a-InGaZnO4 cooled at a rate of 3 × 10¹² K/s, Zn atom (bonded to 5 O; 3.44 Å from the defect) at interstitial H (charge +1; as a hydroxyl; nearest metals Zn at 2.3 Å, Ga at 2.4 Å, Zn at 2.4 Å, In at 2.6 Å and Zn at 2.7 Å) by r2SCAN (remark: such values missed their lab check; a learned potential made the glass) → ⁶⁷Zn quadrupolar coupling constant C_Q 26.9 MHz, EFG tensor asymmetry 0.24